Formula, Space group, System, Method, Result
In3Ga, Cmmm, -3% biaxial strain in the (100) plane, DFT-r2SCAN, strain normal to the (100) plane 4.759 %
Be4EuZn4Al4, C2/m, -, PBE+U, volume 15.5 Å³ per atom